First-principles data

## amorphous In-Ga-Zn oxide (In:Ga:Zn = 2:1:1), O atom (bonded to 2 In and 1 Zn; 2.77 Å from the defect) at an O vacancy holding one H (charge +1; as H on metal; the missing O was bonded to 2 In and 1 Ga; nearest metals In at 2.1 Å, In at 2.4 Å, Zn at 2.6 Å, Ga at 2.7 Å and Zn at 3.1 Å)
r2SCAN results
remark: not checked against measurements; a learned potential made the glass; without the cell's charged background, about 0.2 eV higher per unit of positive charge; with the core hole its sign may differ
initial-state O 1s binding-energy shift (relative to its element's mean in the defect-free film): -0.08 eV
initial-state O 1s binding-energy shift (relative to the same atom without the defect): 0.08 eV